First-principles data

Pt<sub>6</sub>BaSi<sub>4</sub> (#1); r²SCAN; interband ε2 (3 eV) 12; interband ε2 (5 eV) 7.4
RhRu (#187); r²SCAN; interband ε2 (3 eV) 30; interband ε2 (5 eV) 6.1
AlCu<sub>6</sub>Y<sub>12</sub> (#204); r²SCAN; interband ε2 (0.5 eV) 71; interband ε2 (0.75 eV) 56; interband ε2 (1 eV) 41; interband ε2 (1.25 eV) 34; interband ε2 (1.5 eV) 22; interband ε2 (2 eV) 16
Zr3Cu2Zn (Cmmm); r²SCAN; interband ε2 (0.5 eV) 64; interband ε2 (0.75 eV) 48; interband ε2 (1 eV) 34; interband ε2 (1.25 eV) 27; interband ε2 (1.5 eV) 21; interband ε2 (2 eV) 18
In<sub>4</sub>Rh<sub>2</sub>YLa (#38); r²SCAN; interband ε2 (0.5 eV) 68; interband ε2 (0.75 eV) 42; interband ε2 (1 eV) 21; interband ε2 (1.25 eV) 19; interband ε2 (1.5 eV) 18; interband ε2 (2 eV) 18
GaMg<sub>6</sub>Si (#38); r²SCAN; interband ε2 (0.5 eV) 82; interband ε2 (0.75 eV) 58; interband ε2 (1 eV) 48; interband ε2 (1.25 eV) 46; interband ε2 (1.5 eV) 37; interband ε2 (2 eV) 27
La<sub>2</sub>SiBC (#11); r²SCAN; interband ε2 (3 eV) 9.3; interband ε2 (5 eV) 8.9
Cu<sub>3</sub>MgCa<sub>2</sub> (#194); r²SCAN; interband ε2 (3 eV) 5.6; interband ε2 (5 eV) 3.7
Dy5Au2Bi (I4/mcm); r²SCAN; interband ε2 (0.5 eV) 51; interband ε2 (0.75 eV) 44; interband ε2 (1 eV) 36; interband ε2 (1.25 eV) 27; interband ε2 (1.5 eV) 19; interband ε2 (2 eV) 12
Hf<sub>3</sub>Si<sub>2</sub> (#127); r²SCAN; interband ε2 (3 eV) 13; interband ε2 (5 eV) 11
In<sub>2</sub>Mg<sub>4</sub>Ba (#136); r²SCAN; interband ε2 (0.5 eV) 99; interband ε2 (0.75 eV) 60; interband ε2 (1 eV) 40; interband ε2 (1.25 eV) 38; interband ε2 (1.5 eV) 29; interband ε2 (2 eV) 21
Sc4Au5Zn (P4/mmm); r²SCAN; interband ε2 (3 eV) 9.5; interband ε2 (5 eV) 7.1
Ba2SrCaPt (P4/mmm); r²SCAN; interband ε2 (3 eV) 5.3; interband ε2 (5 eV) 2.3
AgSe<sub>2</sub> (#205); r²SCAN; interband ε2 (3 eV) 5.4; interband ε2 (5 eV) 5.8
Ag<sub>4</sub>CaP<sub>2</sub> (#166); r²SCAN; interband ε2 (0.5 eV) 8.3; interband ε2 (0.75 eV) 4.8; interband ε2 (1 eV) 3.9; interband ε2 (1.25 eV) 4.1; interband ε2 (1.5 eV) 5.5; interband ε2 (2 eV) 20
Y<sub>3</sub>La<sub>4</sub>S<sub>8</sub> (#12); r²SCAN+rVV10; interband ε2 (0.5 eV) 19; interband ε2 (0.75 eV) 11; interband ε2 (1 eV) 4.4; interband ε2 (1.25 eV) 2.2; interband ε2 (1.5 eV) 1.4; interband ε2 (2 eV) 1.3
L21 AlHfNi<sub>2</sub>; r²SCAN; interband ε2 (0.5 eV) 39; interband ε2 (0.75 eV) 52; interband ε2 (1 eV) 27; interband ε2 (1.25 eV) 13; interband ε2 (1.5 eV) 9.7; interband ε2 (2 eV) 9.4
antiperovskite InLu<sub>3</sub>N (#221); r²SCAN; interband ε2 (3 eV) 18; interband ε2 (5 eV) 8.3
SrPd3Tl2 (P6/mmm); r²SCAN; interband ε2 (3 eV) 7.2; interband ε2 (5 eV) 4.9
Ni4As (I4/m); r²SCAN; interband ε2 (0.5 eV) 79; interband ε2 (0.75 eV) 47; interband ε2 (1 eV) 35; interband ε2 (1.25 eV) 29; interband ε2 (1.5 eV) 23; interband ε2 (2 eV) 15
CuScGe (#189); r²SCAN; interband ε2 (0.5 eV) 19; interband ε2 (0.75 eV) 23; interband ε2 (1 eV) 26; interband ε2 (1.25 eV) 27; interband ε2 (1.5 eV) 23; interband ε2 (2 eV) 19
PtCo<sub>2</sub>Fe (#119); r²SCAN; interband ε2 (0.5 eV) 73; interband ε2 (0.75 eV) 39; interband ε2 (1 eV) 33; interband ε2 (1.25 eV) 25; interband ε2 (1.5 eV) 24; interband ε2 (2 eV) 25
InMg<sub>2</sub>Ca<sub>8</sub> (#44); r²SCAN; interband ε2 (3 eV) 3.4; interband ε2 (5 eV) 2.8
CuIn (C2/m); r²SCAN; interband ε2 (0.5 eV) 78; interband ε2 (0.75 eV) 54; interband ε2 (1 eV) 34; interband ε2 (1.25 eV) 32; interband ε2 (1.5 eV) 36; interband ε2 (2 eV) 33
TiZr<sub>2</sub>MgN (#123); r²SCAN; interband ε2 (0.5 eV) 39; interband ε2 (0.75 eV) 45; interband ε2 (1 eV) 30; interband ε2 (1.25 eV) 25; interband ε2 (1.5 eV) 22; interband ε2 (2 eV) 18
Sc3NbCo4 (I4/mmm); r²SCAN; interband ε2 (0.5 eV) 47; interband ε2 (0.75 eV) 25; interband ε2 (1 eV) 15; interband ε2 (1.25 eV) 15; interband ε2 (1.5 eV) 17; interband ε2 (2 eV) 19
CuNb<sub>2</sub>C (#194); r²SCAN; interband ε2 (3 eV) 19; interband ε2 (5 eV) 8.9
In<sub>5</sub>Zn<sub>2</sub>La<sub>5</sub> (#12); r²SCAN; interband ε2 (0.5 eV) 54; interband ε2 (0.75 eV) 42; interband ε2 (1 eV) 32; interband ε2 (1.25 eV) 34; interband ε2 (1.5 eV) 31; interband ε2 (2 eV) 24
Ni8PtSi4B2 (I-42m); r²SCAN; interband ε2 (3 eV) 12; interband ε2 (5 eV) 8.6
Ag<sub>3</sub>MgY<sub>2</sub> (#164); r²SCAN; interband ε2 (3 eV) 7.6; interband ε2 (5 eV) 5.4
Ga<sub>3</sub>RhY<sub>3</sub>Si<sub>2</sub> (#189); r²SCAN; interband ε2 (0.5 eV) 18; interband ε2 (0.75 eV) 13; interband ε2 (1 eV) 12; interband ε2 (1.25 eV) 19; interband ε2 (1.5 eV) 21; interband ε2 (2 eV) 21
YAgZnAl (F-43m); r²SCAN; interband ε2 (3 eV) 14; interband ε2 (5 eV) 6.5